First-principles data

| Formula | Space group | Functional | Direct excitonic binding energy corrected for screening by lattice polarization [eV] | Exciton radius for the direct transition with phonon screening [Å] |
|---|---|---|---|---|
| monoclinic Na2SnSe3 | P2_1/c | Pollmann-Büttner model on r2SCAN+rVV10, with the ions' screening | 0.0560 | 14.6 |